DFT results

The band of the Si-H stretch of SiH bonded to three C (3 modes per cell) at the reacting site after the step Si-H* + SiMe3(NMe2) → Si-SiMe3* + HNMe2 on (0001)-oriented SiC (4H polytype) with one hydrogen atom bonded to each uppermost silicon atom (1.0 nm² cell) was studied in DFT (PBEsol) (remark: not checked against measurements; the product may have lower forms), where its out-of-plane IR intensity per cell equals 8.9 km/mol. The band of the rock of NH2 bonded to Si (4 modes per cell) at the reacting site after the step N-H* + HfCl4 → N-HfCl3* + HCl on NH2-terminated α-cristobalite SiO2(101) (4.9 NH2/nm²) (1.6 nm² cell) was studied in HSE06-D3(BJ) (remark: not checked against measurements; one of several forms of this termination; the product may have lower forms; less sure, as it couples to atoms that were held), where its out-of-plane IR intensity per cell equals 7.4 km/mol.